First-principles data

compound & symmetry & case & functional & remark & result \\
\hline
Ar at the [1-10] Σ11 (332) symmetric tilt grain boundary in bcc Mo & - & solute at the most compressed Mo site of the GB, 1 atom per 0.93 nm² & r2SCAN meta-GGA & this method missed its lab check & segregation energy relative to a substitutional site in bulk Mo (negative = favorable segregation) -0.60 eV \\
acid hydrolysis of the Ge–O bond in the GeO2 cluster model Ge(OH)3-OGe(OH)3 by aqueous H3O⁺ & - & with 6 extra explicit water molecules and 1 M etchant, via an associative route & ωB97M-V/SMD//B3LYP-D4 & this method missed its lab check; probably too high, as the hydronium must stay beside the bond & overall free-energy barrier ΔG‡ (25 °C, largest climb from the reactants or any earlier minimum) 41.8 kJ mol⁻¹; log₁₀(k_TST/s⁻¹) per bond (25 °C, [etchant] = 1 M) 5.5; log_10 of the per-bond second-order Eyring rate constant (M⁻¹ s⁻¹) at 25 °C in the dilute limit 5.5 \\
α-cristobalite SiO2(101) with 4.9 single silanols per nm² & - & reaction O-GaEt2* + H2O2 → O-GaEt(OEt)* + H2O (oxidant's insertion; following O-H* + GaEt3 → O-GaEt2* + C2H6; the grafted Ga is bonded to one O and one OH of the surface), 1.63 nm² cell & HSE06-D3(BJ)//r2SCAN+rVV10 & not checked against measurements; a higher saddle may lie on the way; the saddle covers only a later part of the step & activation barrier from the start of the path 0.79 eV; TS energy relative to isolated reactants -3.66 eV; overall barrier E_b (biggest climb from any state to a downstream state, up to and including desorption) 0.85 eV \\
V_Si–H complex near the interface of Si4O5N2 on Si(001) & - & 3.4 Å deep in Si, measured from interface 1 & HSE06 hybrid DFT & one site in one model; a nearby site is lower; a lower state of another sort isn't counted; a broken-symmetry spin state; not checked against measurements & binding energy relative to interstitial H at a depth of 5.5 Å in the Si (positive if bound) with the Fermi level at Si midgap 2.29 eV \\
alpha-Al2O3 & - & N(O)–Zn(Al) pair, charge -1, spin 1/2, about C1 symmetry, nucleus: Zn with 5 O at 1.94 to 2.19 Å and 1 N at 2.20 Å, part of the defect, 2.2 Å from the atom with the most spin & HSE06 hybrid DFT & - & quadrupole coupling constant of ⁶⁷Zn 14.2 MHz; η_Q 0.16; atomic spin population (Voronoi partitioning) 0.042 electrons; site-projected net spin of s character (PAW sphere) 0.001 electrons; PAW-sphere p spin population of the atom 0.007 electrons; d-orbital spin population in the atom's PAW sphere 0.031 electrons \\
hexagonal GeO2 & - & point defect Pt(Ge) & HSE06 hybrid DFT & - & ZPL energy for hole capture by the -1 charge state 3.44 eV; reorganization energy for hole capture by the q = -1 defect 1.00 eV; mean phonon energy of the q → q + 1 hole-capture transition with q = -1 68 meV; lower limit on the Huang–Rhys factor for hole capture by a center of charge -1 14.7; classical energy barrier for hole capture by multiphonon emission at charge -1 1.50 eV; emission maximum assuming radiative hole capture by a center of charge -1 2.45 eV \\
amorphous In-Ga-Zn oxide (In:Ga:Zn = 1:4:1) & - & O atom (bonded to 3 Ga; 3.67 Å from the defect) at interstitial H (charge +1; as a hydroxyl; nearest metals Ga at 2.3 Å, Ga at 2.4 Å, Ga at 2.7 Å, Ga at 3.0 Å and Ga at 3.0 Å) & r2SCAN meta-GGA & such values missed their lab check; a learned potential made the glass & ¹⁷O QCC (C_Q) 4.83 MHz; asymmetry parameter η of the electric field gradient tensor 0.34 \\
hydroxylated (-111) surface of monoclinic ZrO2 with 4.5 bridging OH groups per nm² & - & C atom (bonded to 3 H and C) of intact adsorbed EtI, adsorbed at a surface density of 0.75 × 10¹⁴ per cm² & r2SCAN ΔSCF on r2SCAN+rVV10 geometries & not checked against measurements & core-level C 1s binding-energy shift (relative to C bonded to 3 H and C in gaseous EtI) -0.83 eV; initial-state part of the C 1s shift (relative to C bonded to 3 H and C in gaseous EtI) 0.30 eV; final-state (screening) part of the C 1s shift (relative to C bonded to 3 H and C in gaseous EtI) -1.13 eV \\
cubic gallium aluminum arsenide Ga7AlAs8 & F-43m & point defect In(Ga), site 24g of an ordered alloy, 4 As neighbours, ⟨d⟩ = 2.46 Å & DD-RSH-CAM & - & only stable charge state 0.00 e \\
an extra C atom in amorphous TaN & - & mean over cells, no tunneling & PBEsol + harmonic transition-state theory on rescaled r2SCAN geometries and vibrations & not checked against measurements; a most stable site has a host atom moved to another place, and a lower one may have been missed; an unconverged hop may be higher; leaves out a cell with no converged saddle; for H in metallic glasses such barriers are mostly above the measured ones; a learned potential made the glass; may be off by several orders of magnitude & log₁₀[D(25 °C)/(m²/s)] -75.0; log₁₀[D(100 °C)/(m²/s)] -61.2; log₁₀[D(400 °C)/(m²/s)] -36.8 \\
amorphous In-Ga oxide (In:Ga = 1:5) & - & Ga atom (bonded to 4 O and 1 H; to 4 O without the defect; 1.76 Å from the defect) at interstitial H (charge -1; as H on metal; nearest metals Ga at 1.7 Å, Ga at 1.8 Å, Ga at 2.7 Å, Ga at 3.2 Å and Ga at 3.2 Å) & r2SCAN meta-GGA & not checked against measurements; a learned potential made the glass; usually not the lowest form at this charge; without the cell's charged background, about 0.2 eV higher per unit of positive charge; with the core hole its sign may differ & Ga 1s XPS binding energy shift (initial-state approximation) referenced to the mean of all Ga sites in the defect-free film 0.03 eV; initial-state gallium 1s core-electron binding energy minus that of the same atom without the defect -0.40 eV \\
β-Si3N4 & - & silicon-site vanadium, charge -1, spin 1, about Cs symmetry, nucleus: N with 2 Si at 1.68 Å and 1 V at 1.88 Å, 1.88 Å from the atom with the most spin & r2SCAN on HSE06 geometries & - & quadrupolar coupling constant C_Q for nitrogen-14 1.22 MHz; atomic spin population (Voronoi partitioning) 0.009 electrons \\
low-density a-InGaZnO4 (ρ = 5.24 g/cm³) & - & O atom (bonded to 2 In and 1 Ga; 2.60 Å from the defect) at an O vacancy with one H 2.5 Å away (charge -1; as H on metal; the missing O was bonded to 1 In and 2 Zn; the metals nearest to the vacant site are Zn at 1.2 Å, In at 1.9 Å, Zn at 2.8 Å, Ga at 3.1 Å and Ga at 3.4 Å) & LAK on r2SCAN geometries & such values missed their lab check; a learned potential made the glass; metals trap two of the electrons, and in HSE06 such forms are almost never as stable as charge +1 & ¹⁷O QCC (C_Q) 3.60 MHz \\
C on O's site near the interface of amorphous SiO2 on amorphous InGaZnO4 & - & 6.4 Å into the amorphous InGaZnO4 from interface 2 & HSE06 hybrid DFT & one site in one model; one charge is only metastable; includes a wider rearrangement of the stack; an unsure charge correction; this method missed its lab check & Fermi level above the amorphous InGaZnO4 VBM at which charge states +4 and +3 have equal formation energy 3.89 eV \\
adsorbed CH3CCH → adsorbed CH2CCH + adsorbed H on η2-CuAl(001) with Al/Cu termination, lattice axes labelled so that b < c < a & - & - & r2SCAN+rVV10//rev-vdW-DF2 & not checked against measurements & ΔE_rxn (species adsorbed separately) 0.26 eV \\
monoclinic HfO2 & - & N(O)–Nb(Hf) pair, global-minimum configuration found for each charge state & DD-r2SCAN & not checked against measurements & relaxation volume (charge state -1, electron reservoir at the VBM) 1.9 Å³; relaxation volume at charge -1, Fermi level at the bottom of the conduction band 0.6 Å³ \\
4H-SiC & P6_3mc & B(Si)–F(C) pair, 4H polytype, charge +1, spin 1/2, on the hexagonal site of Si and the quasi-cubic site of C, about C1 symmetry, nucleus: Si with 1 F at 1.83 Å and 3 C at 1.83 to 1.85 Å, 3.47 Å from the atom with the most spin & HSE06 hybrid DFT & this charge is never the stable one; the isotropic part lacks core polarization & isotropic part of the ²⁹Si hyperfine tensor -6.97 MHz; silicon-29 dipolar hyperfine coupling constant (A∥ − A_iso)/2 -5.25 MHz \\
orthorhombic magnesium zinc oxide MgZnO2 & Pmc2_1 & point defect Ru(Zn), atomically ordered alloy & DD-RSH-CAM & - & emission FWHM at 300 K for hole capture in charge state 0 0.82 eV \\
additional F atom in a-TaC & - & averaged over the simulated samples, no tunneling contribution & PBEsol + harmonic transition-state theory on rescaled r2SCAN geometries and vibrations & not checked against measurements; a site's energy may be too low, if the glass itself settled; a most stable site has a host atom moved to another place, and a lower one may have been missed; an unconverged hop may be higher; leaves out a cell with no converged saddle; for H in metallic glasses such barriers are mostly above the measured ones; a learned potential made the glass; may be off by several orders of magnitude & log₁₀[D(25 °C)/(m²/s)] -64.1; log₁₀[D(100 °C)/(m²/s)] -52.6; log₁₀[D(400 °C)/(m²/s)] -32.2 \\
surface reaction Ta(NH3)F5(ads) → Ta(NH2)(HF)F4(ads) on N-terminated ε-TaN(10-11) & - & - & harmonic transition-state theory on r2SCAN+rVV10//rev-vdW-DF2 & the same calculation in rev-vdW-DF2 missed its lab check on barriers; the barrier may be far too high, as the path may not begin at the reactant's lowest pose; only an estimate, as no saddle converged & log10 of the reverse rate constant in s⁻¹ at 300 °C -1.1 \\
cluster of 6 Al atoms on the bare RuAl(110) surface & - & best structure from the search, no reaction with the substrate & GGA-PBEsol & the same calculation in r2SCAN+rVV10 missed its lab check; a larger cell may hold a lower, longer shape & E_b/n relative to isolated adatoms (positive = attractive) -0.01 eV; energy cost of splitting off one atom as an isolated adatom 0.09 eV; per-atom energy with the bulk metal as zero -0.76 eV; cohesive energy per atom of the adsorbed cluster, including its bonding to the surface, vs. free atoms (positive = bound) 4.57 eV; splitting energy into 4-atom + 2-atom adsorbed clusters 0.17 eV; splitting energy into 3-atom + 3-atom adsorbed clusters -0.13 eV \\
near-interface Ge vacancy in SiO2/Si0.5Ge0.5(001) (Si0.5Ge0.5 pseudomorphic to Si) & - & 9.0 Å from interface 2 into the Si0.5Ge0.5, site bonded to 2 Ge plus 2 Si, E_F at Si0.5Ge0.5 valence-band top, chemical potential from Ge & r2SCAN meta-GGA & one site in one model; a nearby site is lower; a lower state of another sort isn't counted; not checked against measurements & formation energy of the 0 charge state 3.23 eV \\
Co impurity in the Σ5 (001) twist GB of fcc Ir & - & one impurity atom per 0.74 nm² & r2SCAN meta-GGA & this method missed its lab check & energy change on moving the solute from a substitutional site in bulk Ir to the most stable segregation site -0.15 eV \\
beta-Ga2O3 & C2/m & Mg(Ga)–V(Ga) pair, Ga sites: CN = 4 to O, d_avg = 1.84 Å, and CN = 4 to O, d_avg = 1.84 Å, M = 2 μB (q = +2), 1 μB (q = +1) & DD-r2SCAN + one-dimensional multiphonon theory with HSE06 coupling & the same atoms are lower as another defect; the host also self-traps holes; the repulsion is overstated; such values missed their lab check badly, and real capture can be far faster & hole capture cross-section σ_p at 300 K via direct multiphonon emission, defect charge q = +1 before capture 4.1e-20 cm² \\
Al-terminated Ni2Al3(10-11) slab carrying adsorbed Ni(CH3CH(CH3)NC(CH3)NC(CH3)CH3) & - & - & optB88-vdW//rev-vdW-DF2 & the same calculation in rev-vdW-DF2 missed its lab check & formation energy relative to Ni(s), CH4(g), NH3(g) and H2(g) 4.29 eV \\
a bilayer of H-MoSTe (S-Mo-Te from the bottom) midway between AbA BaB and AbA CbC stacking & - & sites lettered from the bottom, anions in capitals & HSE06-D3(BJ) on r2SCAN+rVV10 geometries & not checked against measurements; rough, as the gap is nearly or fully closed & out-of-plane potential difference (top minus bottom, in vacuum) 2980.6 mV \\
cubic diamond (C) & - & Mg(C)–Sn(C) pair, charge +1, spin 1/2, about Cs symmetry, nucleus: C with 4 C at 1.52 to 1.55 Å, 2.37 Å from the atom with the most spin, mean of 4 alike & r2SCAN on HSE06 geometries & - & atomic spin population (Voronoi partitioning) 0.017 electrons \\
solid Fe(C5H4tBu)(P5) & - & molecular crystal in the Pnma structure, primitive cell containing 12 formula units & r2SCAN+rVV10//rev-vdW-DF2 & the same calculation in rev-vdW-DF2 missed its lab check on differences between like compounds & E_sub (no ZPE or thermal corrections) 114.2 kJ mol⁻¹; Δ_subH at 298 K (approximated by static Δ_subE − 2RT) 109.2 kJ mol⁻¹ \\
a-InGaZnO (In:Ga:Zn = 2:1:1) & - & O atom (bonded to 2 In, 1 Ga and 1 Zn; to 3 In, 1 Ga and 1 Zn without the defect; 2.70 Å from the defect) at an O vacancy holding two H (charge 0; as two H on metals; the missing O was bonded to 1 In, 2 Ga and 1 Zn; nearest metals Ga at 1.7 Å, Zn at 1.8 Å, In at 2.2 Å, Ga at 3.1 Å and In at 3.7 Å) & HSE06 on r2SCAN geometries & such values missed their lab check; a learned potential made the glass & ¹⁷O QCC (C_Q) 3.23 MHz \\
interfacial Ir in the Cu(111)/N-TiN(111) coincidence interface (N-terminated TiN) & - & solute coverage 1 atom per 0.66 nm², 4:3 coincidence cell, 30° rotation, TiN strained -2.4% and -2.4% & GGA-PBEsol & not checked against measurements; an idealized interface, with no sites tried inside the TiN & energy change on moving the solute from a substitutional site in bulk Cu to the most stable segregation site 0.01 eV \\
Al(CH3)3 adsorbed on Ru(0001) with an Cl precoverage of 5.9 nm⁻² & - & in-plane cell area 1.02 nm² & RPBE//rev-vdW-DF2 & the same calculation in rev-vdW-DF2 missed its lab check on clean surfaces & energy of adsorption (negative = exothermic) 0.53 eV \\
WF6(a) → WF5(a) + F(a) on Si-terminated t-WSi2(112) predosed to a coverage of 7.2 H atoms/nm² & - & in-plane cell area 1.24 nm² & rev-vdW-DF2 & this method missed its lab check on clean surfaces' barriers; the layer rearranges into a higher form than its reference, and a lower one may exist; only an estimate, as no saddle converged; the clean surface's value is doubtful; it binds differently on the clean surface & transition-state energy relative to that on the clean surface, both referenced to the gas phase 0.64 eV \\